DFT results

r2SCAN+D4 gives Al2SeS (space group P3m1) (P3m1 configuration, 33% heteroatomic pairs) (remark: doubtful: it includes the strain energy of another functional's geometry) a relative energy vs. the P-6m2 ordering with 33% heteroatomic pairs of -0.002 meV atom⁻¹.